First-principles data

Crystal; Symmetry; System; Functional; Remark; Result; observed
WGeSi; I4mm; -; optB86b-vdW; -; DOS at the Fermi level 0.144 states/eV per atom; -
Cs₂ClBr (10-10) surface; R-3m; 4.4 Å thick; HSE06@PBE; -; E_vac − E_CBM 1.6 eV; -
Pt₂Se₃Te; P3m1; two-dimensional (2D) nanosheet, N = 2 layers; PBE+D3(BJ); -; cleavage energy Ecl 0.8 J/m^2; -
Cd₂SeTe (11-20) surface; P3m1; 8.9 Å thick; TPSS; -; E_vac − E_CBM 3.9 eV; -
Bi₂Sb₂S₃TeSe₂; Pm; -; MACE-MPA-0+D3(BJ) (machine-learned potential); -; K0 37 GPa; -
TaTiNb₂C₂; P3m1; -; PBE; -; "cell length a 3.111 angstrom; c-axis length 19.82 angstrom"; -
Si₂CGe (0 1 0) surface; Cm; 5.1 Å thick; PBEsol; -; work function Φ 5.1 eV; -
GaAl₅As₃P₃; Pmm2; -; PET-OMat-S (machine-learned potential); -; "longitudinal wave velocity of the polycrystalline aggregate 6.303 km/s; polycrystalline transverse sound velocity 3.619 km/s; Debye temperature from elastic wave velocities 426.0 K"; -
Mn₂ZnAl (1 1 0) surface; P4/mmm; 7.7 Å thick; PBEsol; -; work function Φ 4.5 eV; -
In₂Ga₃As₅; C2; -; PBEsol; doubtful; "Voigt–Reuss–Hill shear modulus 31.03 GPa; E_Hill 78.85 GPa; VRH Poisson's ratio 0.271; HV (empirical estimate) 4.685 GPa; longitudinal wave velocity of the polycrystalline aggregate 4.265 km/s; polycrystalline transverse sound velocity 2.392 km/s"; -
In₄PN₃; P-43m; -; PBE; -; "ω_max(Γ) of the simulation cell 467.3 cm-1; mixing energy relative to InP and InN in the F-43m structure 120.0 meV atom⁻¹"; -
SnSi2CGe2; P3m1; -; MACE-MPA-0 (machine-learned potential); -; average volume per atom 20 A^3/atom; -
B20 CoSi; P2₁3; -; PBE; doubtful: it includes the strain energy of another functional's geometry; enthalpy of formation -0.6 eV atom⁻¹; formation enthalpy = -100 kJ/mol (298 K)
hexagonal Gd2O3; P-3m1; -; SevenNet-0 (machine-learned potential); -; enthalpy of formation -3.5 eV atom⁻¹; Gd2O3 (Ia-3): formation enthalpy = -433.9 kcal/mol (298 K, combustion calorimetry)
B1 MgSe; -; -; WC; -; ω_max(Γ) of the simulation cell 225.4 cm-1; -
WC-type WN; -; substitutional Ta on the W site, 1 of 18 replaced; PBE; -; "cell length a 2.874 angstrom; c-axis length 2.902 angstrom; mean distance between the dopant and its 6 nearest neighbours 2.199 angstrom; relative change in mean atomic volume 0.295 %"; -
Ti₂NbMoAl₁₂; Pmmm; neutral Mo antisite on the Al site (site 6 of 6), 32-site supercell, all Δμ = 0 relative to the elemental phases; PET-OMat-S (machine-learned potential); -; defect formation energy 1.3 eV; -
B-type Sc2O3; C2/m; (100) surface, 10.8 Å film; PBEsol; -; surface energy σ 1.2 J/m^2; -
Pt₈Ge₃Si₅; Cm; neutral Pt antisite on the Ge site (site 2 of 3), supercell of 32 atoms; PBEsol; -; N(E) within ~0.4 eV of EF 0.255 states/eV per atom; -
wurtzite AlAs; P63mc; -; PET-MAD-S 1.6 (machine-learned potential); -; enthalpy of formation -0.6 eV atom⁻¹; AlAs (F-43m): formation enthalpy = -116.3 kJ/mol (298.15 K)
Sc₃In₂N₅; C2/m; -; PBEsol; -; "cell length a 10.56 angstrom; cell length b 3.227 angstrom; c-axis length 7.871 angstrom; lattice parameter β (conventional cell) 119.4 °"; -
Sn₂CuO₃; P4/nmm; two-dimensional (2D) nanosheet, N = 2 layers; rev-vdW-DF2; -; "average nearest-neighbor distance ⟨dNN⟩ 2.151 angstrom; separation of the outermost nuclei along the surface normal 25.08 angstrom; avg. interlayer spacing 13.80 angstrom"; -
Sn₃GeTe₄Se₄; -; two-dimensional (2D) nanosheet; PW91; -; computed VBM–CBM gap 0.0 eV; -
MgO (0 0 1) surface; -; 12.6 Å thick; PBEsol; -; computed VBM–CBM gap 3.7 eV; bulk MgO (Fm-3m): band gap = 8.0 eV (probably optical gap)